Computed values

a-InGaZnO<sub>4</sub>, In atom (bonded to 5 O and 1 H; to 5 O without the defect; 1.87 Å from the defect) at an O vacancy holding one H (charge -1; as H on metal; the missing O was bonded to 3 In; nearest metals In at 1.9 Å, In at 2.0 Å, In at 2.2 Å, Zn at 3.0 Å and In at 3.1 Å)
functional: DFT-r2SCAN
remark: not checked against measurements; a learned potential made the glass; it may ionize in a larger cell; metals trap two of the electrons, and in HSE06 such forms are almost never as stable as charge +1; without the cell's charged background, about 0.2 eV higher per unit of positive charge; with the core hole its sign may differ
In 1s binding energy shift in the initial-state approximation, relative to the In mean in the pristine film: 0.67 eV
In 1s BE shift (initial state only, same atom, defective minus pristine): 0.41 eV